DFT results

GeSTe [P2_1/c], temperature: 300 by HSE06+D3 -> HSE06 lattice thermal conductivity κ_lat in the c direction at 300 K from the phonon Boltzmann equation 1.86 W/(m K)
AlHfZn [Imma] by Meep, on r2SCAN -> extinction ratio of the wire-grid polariser at a wavelength of 365 nm 33.1 dB, wire-grid polarizer transmittance at 365 nm 65 %
Cd3MgTe4 [Amm2] by r2SCANh (remark: without LO-TO splitting) -> ω_max(Γ) 250 cm^-1
F5K2NaOTi [I4mm] by r²SCAN -> K0 50 GPa
SbTa3 [Pm-3n] by r²SCAN -> ratio of the second-largest to the largest principal plasma energy 1, solar-weighted absorptance of a planar surface 43 %, visible light transmission (VLT) at 10 nm film thickness 18 %, plasmonic quality factor −ε1/ε2 at 633 nm 0.00, 633 nm reflectivity 55 %, absolute reflectance anisotropy between polarizations at 633 nm 0 points
As2Ba2Zn [Ibam], (1 1 0) surface plane by r2SCAN+rVV10 -> surface energy σ 0.6 J m-2
Ag2HgSiSe2S2 [C2], (001) surface by r²SCAN -> surface energy σ 0.3 J m-2
NbSnTi2 [Fm-3m], (1 1 1) surface plane by GGA-PBEsol -> surface energy σ 2.2 J m-2